Computed values

Compound	Space group	Functional	Magnetic moment per atom [μB per atom]
RhTiCa	P4/nmm, no. 129	r²SCAN	0.00
Ir₁₅Fe₄Mo	P4/mmm, no. 123	r²SCAN	0.00
AlCo₃	Cmcm, no. 63	r²SCAN	1.23
Al₄RhFeY₂	Amm2, no. 38	r²SCAN	0.00
Mn₄TaMg	F4̄3m, no. 216	r²SCAN	0.00
WFeSr₂O₆	P2₁/c, no. 14	r²SCAN+U	0.00
In₃MgY₆	P2₁/m, no. 11	r²SCAN	0.00
GaPtO₄	I4₁md, no. 109	r²SCAN	0.17
Rh₆Fe₅V	P2/m, no. 10	r²SCAN	1.64
Pt₅Pd₄Rh₂	C2/m, no. 12	r²SCAN	0.55
Cu₂PtFe	I4̄m2, no. 119	r²SCAN	0.92
Tl2U2TiS6	C2/m	r²SCAN+rVV10	0.55